First-principles data

crystal  symmetry  case  theory  remark  result
yttrium manganese sulfide Y3Mn3S8  R-3m  neutral V_Y, 28-site supercell  N12  not the ground state  density of states within about 0.4 eV of the Fermi level 0.407 states/eV per atom; spin polarisation near the Fermi level 61.11 %; net spin moment of the cell 25 μB; largest spin moment on one atom 3.900 μB
scandium thallium boride Sc3TlB  R-3m  -  DFT-HSE06  -  density of states within about 0.4 eV of the Fermi level 0.639 states/eV per atom